DFT results

When trigonal sodium rhodium telluride NaRhTe2 in #164 is calculated with PET-MAD-S 1.6 (machine-learned potential) (remark: without LO-TO splitting), the top zone-centre optical mode is 203 cm⁻¹.
When In3AlP3Sb in R3m (+3.38% shear strain between [0001] and [11-20]) is calculated with PET-OMat-S (machine-learned potential) (remark: without LO-TO splitting), the top zone-centre optical mode is 338 cm⁻¹.
When tetragonal nickel cobalt silicide NiCo2Si3 in #123 is calculated with PBEsol (remark: without LO-TO splitting), the top zone-centre optical mode is 381 cm⁻¹.
When MgCd2S2Te in P3m1 (+4.5% biaxial strain in the (0001) plane, other dimensions held) is calculated with r2SCAN (remark: without LO-TO splitting), the top zone-centre optical mode is 284 cm⁻¹.
We ran SevenNet-0 (machine-learned potential) on rhombohedral SrMg2P2O8 in #148 (remark: without LO-TO splitting) and found that its top zone-centre optical mode is 1139 cm⁻¹.
We ran r2SCAN on orthorhombic TiTaAl2 intermetallic in #65 (remark: without LO-TO splitting) and found that its top zone-centre optical mode is 339 cm⁻¹.
We ran PBEsol on Cu3Au-type Mn3Ge (remark: without LO-TO splitting) and found that its top zone-centre optical mode is 306 cm⁻¹.
We ran rVV10 on SnWS2Te2 in P3m1 (remark: without LO-TO splitting) and found that its top zone-centre optical mode is 350 cm⁻¹.